Calculated properties

Calculations on the Al$_5$P$_3$As$_2$(11$\bar{2}$0) surface in #160 (5.9-Å-thick slab) with DFT (PBE) yield an electron affinity χ of 5.08 eV. With HSE06 hybrid DFT, we obtain for the SnPb$_2$SSe$_2$(11$\bar{2}$0) surface in #156 (8.6-Å-thick slab) an electron affinity χ of 3.32 eV. Calculations on the (110) surface of zinc-blende AlAs in F-43m (4.1 Å film) with HSE06@PBE yield an electron affinity χ of 3.41 eV. Measurements on AlAs (zincblende, F-43m) find an electron affinity of 3.5 eV (298 K). Calculations on a substitutional bismuth impurity at the lead site (Bi$_\text{Pb}$) in a sheet of PbI$_2$ (sublattice concentration 1/12) with HSE06 hybrid DFT yield an electron affinity χ of 3.77 eV. With DFT (PBEsol), we obtain for the (11-20) surface of In2Ga2AlAs5 in R3m (4.1 Å film) an electron affinity χ of 3.71 eV. With DFT (PBE), we obtain for the SnPbSSe(11$\bar{2}$0) surface in #160 (4.3-Å-thick slab) an electron affinity χ of 3.32 eV. Calculations on the SnSiC$_2$(11$\bar{2}$0) surface in #160 (5.0-Å-thick slab) with DFT-LDA yield an electron affinity χ of 4.90 eV. Calculations on the AlIn$_2$P$_3$(010) surface in #44 (6.1-Å-thick slab) with HSE06@PBE yield an electron affinity χ of 4.42 eV. Calculations on a sheet of MoSe2 with r2SCAN meta-GGA yield an electron affinity χ of 3.99 eV. Calculations on the ZnCdO$_2$(11$\bar{2}$0) surface in #156 (6.9-Å-thick slab) with PBEsol+D3(BJ) yield an electron affinity χ of 4.98 eV. Calculations on the rock-salt MgO(110) surface (7.5-Å-thick slab) with PBE0@PBE yield an electron affinity χ of 2.18 eV. As measured, MgO (Fm-3m) has an electron affinity of 1 eV. With DFT (PBE), we obtain for the norsethite MgBaC$_2$O$_6$(11$\bar{2}$0) surface in #166 (7.6-Å-thick slab) an electron affinity χ of 2.57 eV. Calculations on a 2D form of monoclinic GaTe (1 monolayer) with HSE06@PBE yield an electron affinity χ of 3.21 eV. With r²SCAN+rVV10, we obtain for a 2D sheet of Sb2SSeTe in #160 (2-layer-thick film) (remark: doubtful) an electron affinity χ of 5.12 eV. Calculations on the AlSc$_2$Ga$_3$N$_6$(10$\bar{1}$0) surface in #157 (4.9-Å-thick slab) with DFT (PBE) yield an electron affinity χ of 2.71 eV. With HSE06@PBE, we obtain for the (10-10) surface of wurtzite ZnSe in P63mc (6.9 Å film) an electron affinity χ of 3.43 eV. As measured, ZnSe (cubic, F-43m) has an electron affinity of 4.09 eV.